Simulation summary

[r2SCAN] Ir2La4Sb (Cmcm), Mössbauer hyperfine parameters of 121Sb: isomer shift against InSb (Sb) = 1.07 mm/s, quadrupole coupling (Sb) = 3.08 mm/s, field gradient Vzz (Sb) = -7.03 ×10²¹ V/m², field gradient's asymmetry (Sb) = 0.07
[r2SCAN] PtPd2Y3 (P2_1/m): electrons per atom (filled shells, Y 4d) = 1.9, band centre from the Fermi level (filled shells, Y 4d) = -2.40 eV, electrons per atom (filled shells, Pd 4d) = 9.3, band centre from the Fermi level (filled shells, Pd 4d) = -3.37 eV, electrons per atom (filled shells, Pt 5d) = 9.0, band centre from the Fermi level (filled shells, Pt 5d) = -3.50 eV
[r2SCAN+rVV10] UBr2F (R3m): volume = 26.3 Å³ per atom
[r2SCAN] PbZrO3 (lead zirconate) (P4mm): electron mass (in the ab plane) = 0.41 m_e, electron mass (along c) = 0.27 m_e